DFT results

Within PBE+D3(BJ), α-platinum dioxide (No. 186) is found to have a volume of 12.1 Å³ per atom.